First-principles data

Task: estimate the DD-RSH-CAM result for P on O's site in monoclinic HfO2 in P21/c (on the 4e site with 3 Hf + 1 O neighbours at a mean 2.19 Å).
Answer: shortest P–O bond length, q = +5 1.55 angstrom, Δr(P) from the lattice site, q = +5 1.33 angstrom, shortest P–O bond length, q = +3 1.63 angstrom, Δr(P) from the lattice site, q = +3 1.37 angstrom, shortest P–O bond length, q = +1 1.75 angstrom and Δr(P) from the lattice site, q = +1 1.37 angstrom